First-principles data

Task: estimate the binary-encounter-Bethe (BEB) theory on G0W0 levels//ωB97X-D3(BJ) result for gaseous PdOCl (name: chlorooxopalladium) (remark: not checked against measurements).
Answer: peak electron-impact TICS 10.3 Å² and electron kinetic energy at the ionisation cross-section peak (E_peak) 81 eV